Simulation summary

zirconium cobalt silicide (ZrCoSi) (P4/nmm, #129), Al_Si, 1/8 substitution by DFT (LDA) (remark: doubtful: it includes the strain energy of another functional's geometry) => substitution energy 1.42 eV
Mg3SeTe2 (Cc, #9) by hybrid DFT (HSE06) (remark: doubtful) => hole mass (harmonic mean over directions) 0.612 m_e
intermetallic V6MoRu (P4/mmm, #123), Ta_V (site 1 of 3), 1/24 substitution by DFT-PBEsol => substitution energy 0.37 eV
barium palladium zinc antimonide (BaPdZnSb2) (P4/nmm, #129), (1 1 0) surface, 9.5 Å thick layer by DFT (r2SCAN) (remark: doubtful: it includes the strain energy of another functional's geometry) => surface energy 0.63 J/m2
intermetallic Mg3Y3RhPd2(10-10) (P-62m, #189), 19.0 Å thick layer by DFT-PBEsol => work function 3.15 eV
hafnium selenide (Hf2Se3) (P21/m, #11), neutral V_Hf (site 1 of 2), cell size N_atoms = 30 by hybrid DFT (HSE06) => calculated widest gap near the Fermi level 0.493 eV, calculated gap between filled and empty levels 0.000 eV
strontium lead titanium oxide (SrPb3Ti4O12) (Amm2, #38), Al_Pb (site 1 of 3), 1/6 substitution by MACE-MPA-0 (machine-learned potential) (remark: doubtful: it relaxed to a cell whose proportions differ from the given one's by over 8%) => substitution energy -2.05 eV
intermetallic MoCo2Al(1 1 0) (P4/mmm, #123), 9.5 Å thick layer by PET-OMat-S (machine-learned potential) => surface energy 2.55 J/m2
intermetallic MgLa2Y(1 1 0) (P4mm, #99), 10.4 Å thick layer by DFT-PBEsol => surface energy 0.92 J/m2
BaAs2P(0 0 1) (C2/m, #12), 13.5 Å thick layer by hybrid DFT (HSE06) => mean distance to the nearest neighbour 2.510 Å, distance between the film's outermost nuclei 11.87 Å, shortest distance between two atoms 2.159 Å
La2Ir4ZnGe3 (P-4m2), Ga substituting for Zn, 1 in 4 by N12 (remark: doubtful: it includes the strain energy of another functional's geometry) => substitution energy -0.64 eV
magnesium cadmium zinc sulfide (Mg2CdZn3S6) (Cm, #8), Cl_S (next to 2 Cd and 2 Zn), 1/12 substitution by DFT (r2SCAN) => substitution energy 1.56 eV
intermetallic LaScCu4 (Cmmm, #65), Ni_Cu, 1/16 substitution by HSE12s => density of states within about 0.4 eV of the Fermi level 0.551 states/eV per atom
TiSi3O8 (P3, #143), neutral Si_i, cell size N_atoms = 36 by hybrid DFT (HSE06) => calculated widest gap near the Fermi level 3.130 eV, calculated gap between filled and empty levels 2.226 eV
GaSBr (Pmn21, #31) by rVV10 => formation energy -0.94 eV/atom
hafnium tantalum niobium carbide (Hf3Ta2NbC6) (P3m1, #156), vanadium atom occupying a tantalum lattice site (site 1 of 2), 1/6 substitution by DFT (r2SCAN) => lattice constant a 3.209 Å, lattice constant c 15.72 Å, mean distance from the doped site to its 6 nearest neighbours 2.226 Å, change in volume per atom -0.820 %